Simulation summary

DFT (r2SCAN) run on monoclinic Sc4Zr2Sn3C3 in C2/c, #15 finished: zz component of the Zr electric-field-gradient tensor in its principal axis system = 3.06 ×10²¹ V/m², asymmetry parameter of the electric field gradient at Zr = 0.24, magnitude of the Zr quadrupole coupling constant = 13.0 MHz, maximum zirconium nuclear quadrupole resonance (NQR) frequency = 3.86 MHz
DFT (r2SCAN) run on orthorhombic MoPt2GeSi2 in Pmc21, #26 finished: zz component of the Mo electric-field-gradient tensor in its principal axis system = -4.15 ×10²¹ V/m², asymmetry parameter of the electric field gradient at Mo = 0.58, magnitude of the Mo quadrupole coupling constant = 2.21 MHz, maximum molybdenum nuclear quadrupole resonance (NQR) frequency = 0.626 MHz, zz component of the Ge electric-field-gradient tensor in its principal axis system = -10.2 ×10²¹ V/m², asymmetry parameter of the electric field gradient at Ge = 0.87
r2SCAN+rVV10 run on AgHgI3 in C2/m finished: zz component of the Ag electric-field-gradient tensor in its principal axis system = 4.09 ×10²¹ V/m², asymmetry parameter of the electric field gradient at Ag = 0.22
DFT (r2SCAN) run on tetragonal SmMn4Co8 in I4/mmm, #139 finished: zz component of the Mn electric-field-gradient tensor in its principal axis system = 3.85 ×10²¹ V/m², asymmetry parameter of the electric field gradient at Mn = 0.56, magnitude of the Mn quadrupole coupling constant = 30.7 MHz, maximum manganese nuclear quadrupole resonance (NQR) frequency = 8.73 MHz